{"compound": "P42/nmc-phase Hf0.5Zr0.5O2 with 6.25% La and 3.12% Ge cation substitution, compensated by vacancies on 1.56% of the O sites", "system": "zero pressure, one Zr15Hf14La2GeO63 SQS", "method": "hybrid DFT (HSE06)", "remark": "the same calculation in r2SCAN+rVV10 missed its lab check", "direction-averaged clamped-strain static permittivity": 41.5, "lowest principal low-frequency permittivity at constant strain, electronic plus ionic": 21.8, "middle eigenvalue of the static dielectric tensor at fixed strain": 44.1, "ε_max^S (static, largest principal value)": 58.5}
{"compound": "bare Au(111)", "system": "ordered monolayer of the thiol C4H10S (R-SH → RS* + ½ H2, R = butyl), 4.58 molecules per nm², 1 per cell", "method": "rev-vdW-DF2", "remark": "this kind of calculation missed its lab check; without the metal adatoms that real thiolates bind; such tilts were far too large; without the herringbone reconstruction", "tilt angle of the tails relative to the surface normal [degrees]": 40}
{"compound": "one H atom captured in an O vacancy in a-InGaZnO_x (In:Ga:Zn = 10:1:1)", "system": "E_F − E_CBM = 0, vs. ½O2 and ½H2", "method": "DD-PBE0", "remark": "a learned potential made the glass; not checked against measurements; some of its traps are shallow in r2SCAN, and may ionise in a larger cell", "σ of the defect formation energy E^f over all sampled sites for q = -1 [eV]": 0.77}
{"compound": "amorphous oxide with a metal composition of In:Ga:Zn = 1:3:6", "system": "nearest metal to an H on metal at an O vacancy holding one H (charge +1)", "method": "HSE06 on r2SCAN geometries", "remark": "such values missed their lab check; a learned potential made the glass; some sites include a lasting rearrangement of the glass", "arithmetic mean of the unsigned ⁷¹Ga quadrupole couplings C_Q (eQV_zz/h) at 8 such gallium sites [MHz]": 17.7, "⁷¹Ga nuclear quadrupole coupling constant C_Q (smallest absolute value, 8 sites with Ga in that position) [MHz]": 8.0, "⁷¹Ga QCC magnitude (C_Q), max. of 8 sites where the metal is Ga [MHz]": 28.8, "1σ width of the distribution of ⁷¹Ga quadrupolar coupling magnitudes C_Q over 8 sites where that atom is gallium [MHz]": 8.2}
{"compound": "m-ZrO2", "system": "substitutional Re impurity at the Zr site, minimum-energy configuration at every charge state", "method": "DFT (r2SCAN)", "remark": "the supercell may bias an open shell's anisotropy; not checked against measurements", "lowest principal elastic dipole moment at charge +1 and E_F = E_v (positive sign: defect expands the lattice) [eV]": -10.0, "middle of the three eigenvalues of the elastic dipole P, charge state q = +1, Fermi level pinned at the VBM, P > 0 for expansion [eV]": -7.5, "maximum eigenvalue of the elastic dipole tensor P_ij for q = +1 and E_F = E_VBM (positive = expansive) [eV]": -5.0}
{"compound": "EtSH adsorbed on W(110), with half a layer of O in threefold hollows (2×1)", "system": "adsorbed as the whole molecule, 0.88 per square nanometre", "method": "vdW-DF2", "remark": "not checked against measurements; at best metastable, as a reacted form is lower in r2SCAN+rVV10", "ΔE_ads (negative means binding) [eV]": -0.64}
{"compound": "gaseous BMe2Cl", "system": "name: chlorodimethylborane", "method": "r2SCAN-D4//ωB97X-D3(BJ)", "remark": "not checked against measurements; the ion is at best metastable", "adiabatic electron affinity (AEA) [eV]": -0.22, "E(neutral) − E(anion) at the anion's equilibrium geometry [eV]": 0.56}
{"compound": "amorphous oxide with a metal composition of In:Ga:Zn = 4:1:1", "system": "O atom (bonded to 2 In, 1 Ga and 1 Zn at 1.97 to 2.23 Å), defect-free, melt-quenched sample 4", "method": "r2SCAN with semicore states", "remark": "such values missed their lab check; a learned potential made the glass", "¹⁷O QCC (C_Q) [MHz]": -2.28}
{"compound": "hydrogen-passivated silicon (001) surface with 2×1 periodicity", "system": "reaction Si2H6(g) + H* → Si2H5* + H2(g) (exchange with a surface group; the molecule's Si atom gives one of its own H atoms to the leaving group, and takes the surface's) at a surface Ge atom next to Si, surface supercell of 2.36 nm²", "method": "r2SCAN+rVV10", "remark": "not checked against measurements", "adsorption energy prior to reaction, negative for binding [eV]": -0.34, "reaction energy with both reactants and products at infinite separation [eV]": -0.44, "product-complex energy relative to the separated reactants (products adsorbed, not yet desorbed) [eV]": -0.48, "desorption energy of the gaseous product [eV]": 0.05}
{"compound": "amorphous SiO2 with 4.1 OH per nm²", "system": "reaction [C2H3O2]* + Ru(dmpd)2 → dmpd* + [C2H3O2]Ru(dmpd) (Ru(dmpd)2 = bis(2,4-dimethylpentadienyl)ruthenium) at a full inhibitor layer of acetic acid (bound by AcOH + OH* → C2H3O2* + H2O; 3.4 per nm²), less one molecule per cell,, 1.45 nm² cell", "method": "r2SCAN+rVV10", "remark": "not checked against measurements; a spectator ligand has slipped on or left its metal; one patch of a glass that a learned potential made; the slab has a lower form", "reaction energy before product desorption, relative to the separated reactants [eV]": 0.64}
{"compound": "C14 ScRu2", "system": "J ⟂ [0001] within the (11-20) surface plane, single crystal, Fuchs-Sondheimer-type diffuse surfaces with p = 0", "method": "r2SCAN + a Boltzmann size-effect model", "remark": "not checked against measurements; its bulk resistivity comes from a calculation that missed its lab check", "line resistivity at 295 K (5 nm CD, aspect ratio 1) [μΩ·cm]": 101, "line resistivity at 295 K (10 nm CD, aspect ratio 1) [μΩ·cm]": 86.9, "line resistivity at 295 K (20 nm CD, aspect ratio 1) [μΩ·cm]": 80.3}
{"compound": "gaseous Mo(NCMe)2", "system": "name: bis(acetonitrile)molybdenum", "method": "ωB97M-V//ωB97X-D3(BJ)", "weight of Mo-centered 5s orbitals in the vertical-ionization hole orbital [%]": 67, "weight of Mo-centered 4d orbitals in the vertical-ionization hole orbital [%]": 30, "r_rms (ionized orbital, vertical ionization) [Å]": 2.2}